| compound | symmetry | theory | result |
|---|---|---|---|
| rhombohedral Mn₂TiSnO₆ | R3 | r2SCAN+U and HSE06 | C15 5.6 GPa |
| tetragonal SrCuPS₄ | I4̄ | r2SCAN+rVV10 and r2SCAN | C11 64.4 GPa; C12 27.4 GPa; C13 29.8 GPa; C33 34.1 GPa; C44 15.9 GPa; C66 10.8 GPa |
| BiMg2InO6 | R3 | r²SCAN | C11 267 GPa; C12 111 GPa; C13 88.2 GPa; C33 229 GPa; C44 79.0 GPa; C14 3.8 GPa |
| ScNbCo2Sb2 | Pmn21 | r²SCAN | C11 253 GPa; C12 101 GPa; C13 74.1 GPa; C22 248 GPa; C23 74.4 GPa; C33 281 GPa |
| monoclinic TiVO₄ | Cm | r2SCAN+U and HSE06 | C46 -6.5 GPa |
| Cu2InBSe4 | I-4 | r²SCAN | C16 -2.0 GPa |
| monoclinic SrLaFeSnO₆ | Pc | r2SCAN+U and HSE06 | C46 3.8 GPa |
| monoclinic RbCO₂N₅ | Cc | r²SCAN | C44 13.6 GPa; C55 9.7 GPa; C66 6.9 GPa; C15 1.3 GPa; C25 4.2 GPa; C35 0.1 GPa |
| orthorhombic Ca₅TiN₄F₂ | Amm2 | r²SCAN | C11 142 GPa; C12 62.5 GPa; C13 38.6 GPa; C22 121 GPa; C23 54.9 GPa; C33 191 GPa |
| tetragonal Zn₂GeS₄ | I4̄2m | r²SCAN | C11 69.7 GPa; C12 26.8 GPa; C13 41.6 GPa; C33 73.5 GPa; C44 42.7 GPa; C66 32.5 GPa |
| monoclinic YScGe₂O₇ | C2 | r²SCAN | C44 42.1 GPa; C55 74.1 GPa; C66 51.4 GPa; C15 -4.9 GPa; C25 38.8 GPa; C35 18.3 GPa |
| monoclinic Pb₃TiO₅ | P2₁ | r²SCAN | C11 50.7 GPa; C12 17.5 GPa; C13 6.8 GPa; C22 41.8 GPa; C23 12.2 GPa; C33 62.0 GPa |